Computed values

r2SCAN+U gives MnFe₃F₁₀ in C2/m a formation energy per atom of -2.7 eV atom⁻¹.
r2SCAN meta-GGA predicts that Al₅N₄ in I-4 has a formation energy per atom of -1.1 eV atom⁻¹.
r2SCAN meta-GGA gives In₂NbO₅ in P2₁/c a formation energy per atom of -2.2 eV atom⁻¹.
r2SCAN+rVV10 predicts that Bi₃NbO₅ in Pca2₁ has a formation energy per atom of -1.7 eV atom⁻¹.
r2SCAN meta-GGA gives Ho₃Mn₆Fe₇B₂ in P6/mmm a formation energy per atom of -0.1 eV atom⁻¹.
r2SCAN meta-GGA predicts that Ca₅In₂P₆ in Pbam has a formation energy per atom of -1.1 eV atom⁻¹.
r2SCAN+rVV10 gives CuMgCrTe₃ in P3m1 a formation energy per atom of -0.5 eV atom⁻¹.
r2SCAN meta-GGA predicts that CaVO3F in C2/m has a formation energy per atom of -3.1 eV atom⁻¹.
r2SCAN meta-GGA gives GeV₄O₈ in F-43m a formation energy per atom of -2.4 eV atom⁻¹.
r2SCAN meta-GGA gives LiPN₂ in I-42d a formation energy per atom of -1.0 eV atom⁻¹.
r2SCAN+rVV10 gives Sr₅Bi₆NiO₁₂Br₆ in Amm2 a formation energy per atom of -2.0 eV atom⁻¹.
r2SCAN meta-GGA gives orthorhombic FeGaO₃ a formation energy per atom of -1.9 eV atom⁻¹.
r2SCAN+U predicts that Li₄Mn₃Sn₂O₉ in P6₃cm has a formation energy per atom of -2.0 eV atom⁻¹.
r2SCAN meta-GGA gives PbGeO4 in P2/c a formation energy per atom of -1.4 eV atom⁻¹.
r2SCAN meta-GGA predicts that TiTa3N6 in P21/c has a formation energy per atom of -1.4 eV atom⁻¹.
r2SCAN+U gives VOF in Pmn2₁ a formation energy per atom of -2.8 eV atom⁻¹.
r2SCAN meta-GGA gives LuVN₂ in R-3m a formation energy per atom of -1.6 eV atom⁻¹.
r2SCAN+U+rVV10 predicts that CoSn₂O₆ in P4₂/mnm has a formation energy per atom of -1.5 eV atom⁻¹.
r2SCAN meta-GGA gives MnZrGeN₃ in P4/nmm a formation energy per atom of -0.6 eV atom⁻¹.
r2SCAN+rVV10 gives VCu₂Bi in Pmm2 a formation energy per atom of 0.0 eV atom⁻¹.
r2SCAN+U predicts that NiInO₃ in R3 has a formation energy per atom of -1.3 eV atom⁻¹.
r2SCAN meta-GGA gives Sc₉Ti₁₃N₂₆ in C2/m a formation energy per atom of -1.9 eV atom⁻¹.
HSEsol gives YbHgCl₂ in P-3m1 a formation energy per atom of -1.8 eV atom⁻¹.
r2SCAN+rVV10 gives Cu₃VS₃ in Imm2 a formation energy per atom of -0.5 eV atom⁻¹.
r2SCAN meta-GGA predicts that TlAgSe in P2₁/m has a formation energy per atom of -0.3 eV atom⁻¹. Experimentally, TlAgSe (phase not stated) has a formation enthalpy of -75.8 kJ/mol, or -0.262 eV/atom (298 K, EMF).
optB86b-vdW predicts that Ra5Pb2Te4 in R-3m has a formation energy per atom of -1.4 eV atom⁻¹.
r2SCAN+rVV10 predicts that AlNbMoO₇ in P2₁ has a formation energy per atom of -2.7 eV atom⁻¹.
B3LYP predicts that PtWO₄ in Cmmm has a formation energy per atom of -1.5 eV atom⁻¹.
r2SCAN+U gives Fe₉F₂₉ in P6₃/m a formation energy per atom of -2.5 eV atom⁻¹.
r2SCAN meta-GGA predicts that Nb₄Fe₄Ge₃Si₄ in I4/mmm has a formation energy per atom of -0.4 eV atom⁻¹.
r2SCAN+rVV10 gives Ni₂Sc₂Te₅ in P2₁/m a formation energy per atom of -0.8 eV atom⁻¹.
r2SCANh predicts that BaIr₂O₅ in P-1 has a formation energy per atom of -1.5 eV atom⁻¹.